First-principles data

| Formula | Symmetry | Case | Theory | Remark | Result | experiment |
|---|---|---|---|---|---|---|
| theta-aluminum(III) oxide | C2/m | -3% (001) biaxial strain | DFT-r2SCAN | - | hole mass (harmonic mean over directions) 3.817 m_e; energy relative to the unstrained cell 22.37 meV/atom; mean in-plane stress, positive in tension -12.31 GPa | - |
| HfTi7Si7Ge | Pm | at 4.5 GPa | DFT-r2SCAN | - | volume 14.8 Å³/atom | - |
| hexagonal thallium monoselenide | P6₃/mmc | NiAs-type input structure | MS2 | - | density of states within about 0.2 eV of the Fermi level 0.337 states/eV per atom | - |
| ZrSnGe3SiN8 | Pm | - | PET-OMat-S (machine-learned potential) | without LO-TO splitting | top optical phonon 887 cm-1 | - |
| ZrSnSe4 | - | sheet | WC | - | energy of formation -0.82 eV/atom | - |
| wurtzite indium monoantimonide | P6₃mc | +2% (0001) biaxial strain | AM05 | - | energy relative to the unstrained cell 7.919 meV/atom; mean in-plane stress, positive in tension 1.654 GPa | - |
| orthorhombic CHfMo₄N₄ | Imm2 | - | SCAN | - | calculated band gap 0.00 eV | - |
| hexagonal MoPt | P-6m2 | -2% (0001) biaxial strain | DFT (LDA) | - | calculated band gap 0.00 eV | - |
| cubic ordered Mg₀.₂₅Hg₀.₇₅ | Pm-3m | - | DFT-r2SCAN | - | calculated band gap 0.00 eV | - |
| monoclinic Ag₂O₂Zn | P2₁/c | +2% biaxial strain in (100), no Poisson relaxation | PET-OMat-S (machine-learned potential) | - | energy relative to the unstrained cell 6.740 meV/atom; mean in-plane stress, positive in tension 3.430 GPa | - |
| trigonal CN₂Nb₂Ti | P3m1 | - | DFT-r2SCAN | - | lattice constant a 3.083 Å; lattice constant c 7.683 Å; density 7.185 g/cm³; mean distance to the nearest neighbour 2.178 Å; shortest distance from Nb to its first shell of neighbours 2.194 Å; longest distance from Nb to its first shell of neighbours 2.233 Å | - |
| tetragonal Er₂MgNi₂ | P4/mbm | - | DFT-PBE | - | energy of formation -0.40 eV/atom | - |
| hexagonal nickel monotelluride | P6₃/mmc | - | DFT-PBEsol | - | density of states within about 0.2 eV of the Fermi level 0.585 states/eV per atom | - |
| cubic perovskite barium metatitanate | - | - | GW (G0W0@LDA) | - | calculated smallest direct gap 3.249 eV | band gap = 3.41 eV (thermal gap from high-temperature equilibrium conductivity (above 600 C), conductivity minimum vs PO2) |
| tridymite-type aluminium orthophosphate | P6₃mc | +1.2% (0001) biaxial strain | PBE+D4 | - | mean electron mass 0.61 m_e | - |
| NiCoPt2 | Cmmm | +2% biaxial strain in the (010) plane, other dimensions held | EAM (force field) | - | energy relative to the unstrained cell 14.84 meV/atom; mean in-plane stress, positive in tension 9.028 GPa | - |